clean AlN(10-10) surface, ordered monolayer of the amine C18H39N (R-NH2 → RNH2*, R = octadecyl), grafting density 2.59 molecules/nm², 2 per simulation cell / rev-vdW-DF2 (remark: protons moved, so the layer isn't quite the equation's product) / number of gauche bonds in the tails: 0 per cell / mean number of bonds to the surface: 1.5 per molecule / mean bond length from the molecule's N to the surface's Al: 1.99 Å